Computed values

W₃MoSe₄Te₄ (Pm, no. 6), +2.4% uniaxial strain along [100]
functional: HSE06@PBE
computed minimum vertical band gap: 1.365 eV

Cr2HfTiN4 (P2/m), +2.4% shear strain between [100] and [010]
functional: WC
density of states within about 0.2 eV of the Fermi energy: 0.257 states/eV per atom
spin polarization around the Fermi energy: -68.09 %
largest on-site spin moment: 2.178 Bohr magnetons

YV₃ZnO₈ (Cc, no. 9)
functional: PBE+U
magnetic moment per atom: 0.31 μB per atom

B2 LaZn, -3% biaxial strain in the (111) plane, other dimensions held
functional: DFT-PBE
computed energy band gap: 0.00 eV
measured: unstrained LaZn (B2, Pm-3m): band gap 0 eV (a metal, no gap)

Pd₂GeSi (Pmc2₁, no. 26)
functional: PET-OMat-S (machine-learned potential)
remark: without LO-TO splitting
highest Γ-point phonon frequency: 327 cm⁻¹

WMoSe3Te (P3m1)
functional: PBE+D3(BJ)
atomic volume: 20.8 Å3/atom

InGa₅N₆ (P3m1, no. 156), -1.5% biaxial strain in the (0001) plane
functional: PET-OMat-S (machine-learned potential)
elastic strain energy: 6.361 meV/atom
mean in-plane stress (negative in compression): -5.663 GPa

AgBS₂ (I-42d, no. 122)
functional: DFT-PBE
CBM effective mass: 0.38 m_0